Simulation summary

Formula & System & Functional & Remark & Result \\
\hline
clean TiN(100) & full inhibitor layer of trichloro(propyl)silane (bound by Si(nPr)Cl3 → SiC3H7Cl2* + Cl*), 1.78 nm² cell, 1.7 molecules per nm² & r²SCAN+rVV10 & its electronic state is in doubt & work function 4.28 eV \\
amorphous SiO$_{2}$ surface at a coverage of 4.1 OH per nm² & Zr atom (in a molecule with no bond to the surface; bonded to 4 N) of intact adsorbed Zr(NEtMe)4, coverage 0.69 per nm² & r²SCAN+rVV10 & one small patch, and a learned potential made the glass; the surface is metastable, as it has a lower form; at best metastable, as a reacted form is lower & shortest bond length Zr-N 2.02 Å; longest bond length Zr-N 2.16 Å; height above the adsorbate-free surface's top heavy atom 2.2 Å \\